crystal & space group & case & theory & nearest-neighbor distance of Mg at the dislocation core, charge state -1 [angstrom] & Löwdin charge on Mg at the dislocation core in charge state -1 [e] & distance of the lowest-energy site from the dislocation core centre, charge state -1 [angstrom] & excess Voronoi volume, in the undecorated dislocation core, of the lowest-energy site for defect charge -1 [%] \\
\hline
GaAs & F-43m & Mg on Ga's site at the Ga core of the perfect 60° dislocation, Burgers vector 1/2⟨110⟩, line along ⟨110⟩, glide plane (111), core structure: glide set, with a 5/7 ring and a single period, one defect per 16.0 Å of line & DFT-r2SCAN & 2.57 & 1.42 & 3.5 & 10.3 \\